{"compound": "ordered CdS₀.₇₅Te₀.₁₂₅Se₀.₁₂₅", "space_group": "Pm", "system": "at the lattice parameters of Hg₈S₆TeSe", "method": "hybrid DFT (HSE06)", "strong optical absorption onset E_onset at 10 μm⁻¹ [eV]": 3.307, "reflectance R at λ = 589 nm [%]": 20.21, "n at 589 nm": 2.629, "extinction coefficient at 589 nm": 0.096, "n at 193 nm": 2.172, "extinction coefficient at 193 nm": 1.540}
{"compound": "Li₇TaO₆ (lithium tantalum oxide)", "space_group": "R3", "method": "DFT-PBEsol", "strong optical absorption onset E_onset at 10 μm⁻¹ [eV]": 4.730, "reflectance R at λ = 589 nm [%]": 11.27, "n at 589 nm": 2.010, "extinction coefficient at 589 nm": 0.000, "n at 193 nm": 1.610, "extinction coefficient at 193 nm": 0.884}
{"compound": "MgLi₂SiS₄", "space_group": "I4̄2m", "system": "at the lattice parameters of MgLi₂SiSe₄", "method": "hybrid DFT (HSE06)", "strong optical absorption onset E_onset at 10 μm⁻¹ [eV]": 4.840, "reflectance R at λ = 589 nm [%]": 11.37, "n at 589 nm": 2.018, "extinction coefficient at 589 nm": 0.000, "n at 193 nm": 2.544, "extinction coefficient at 193 nm": 1.017}
{"compound": "pyrochlore Lu₂Pt₂O₇", "system": "(111)-plane biaxial strain: -1.2%", "method": "DFT-PBEsol", "strong optical absorption onset E_onset at 10 μm⁻¹ [eV]": 2.913, "reflectance R at λ = 589 nm [%]": 26.31, "n at 589 nm": 3.106, "extinction coefficient at 589 nm": 0.052, "n at 193 nm": 1.910, "extinction coefficient at 193 nm": 1.273}
{"compound": "anatase titanium dioxide", "space_group": "I4₁/amd", "system": "ε_[100] = -1.5%, uniaxial", "measured": "unstrained TiO2 (anatase, I41/amd): refractive index 2.55 (visible)", "method": "LAK", "strong optical absorption onset E_onset at 10 μm⁻¹ [eV]": 3.349, "reflectance R at λ = 589 nm [%]": 19.58, "n at 589 nm": 2.588, "extinction coefficient at 589 nm": 0.000, "n at 193 nm": 1.959, "extinction coefficient at 193 nm": 1.047}
{"compound": "MoSe₂ (molybdenum diselenide)", "space_group": "P6̄m2", "system": "at 1.5 GPa", "measured": "MoSe2 (P63/mmc) at ambient pressure: refractive index 4.22", "method": "DFT-PBEsol", "strong optical absorption onset E_onset at 10 μm⁻¹ [eV]": 1.865, "reflectance R at λ = 589 nm [%]": 43.08, "n at 589 nm": 4.633, "extinction coefficient at 589 nm": 0.911, "n at 193 nm": 1.243, "extinction coefficient at 193 nm": 2.200}
{"compound": "AuZnI3", "space_group": "C2/m", "method": "HSEsol", "remark": "doubtful: the cell's symmetry or starting geometry may have kept it from a lower structure", "strong optical absorption onset E_onset at 10 μm⁻¹ [eV]": 2.474, "reflectance R at λ = 589 nm [%]": 20.26, "n at 589 nm": 2.620, "extinction coefficient at 589 nm": 0.195, "n at 193 nm": 2.354, "extinction coefficient at 193 nm": 1.349}
{"compound": "tausonite (strontium titanate)", "measured": "refractive index 2.41 (visible light)", "method": "SOGGA11-X", "strong optical absorption onset E_onset at 10 μm⁻¹ [eV]": 6.066, "reflectance R at λ = 589 nm [%]": 11.97, "n at 589 nm": 2.058, "extinction coefficient at 589 nm": 0.000, "n at 193 nm": 2.845, "extinction coefficient at 193 nm": 0.455}